Computed values

crystal	symmetry	system	method	formation energy per atom [eV/atom]
Sr$_2$V$_{0.375}$Ti$_{0.625}$O$_4$	I4/mmm, #139	randomly mixed alloy	r2SCAN+U	-3.24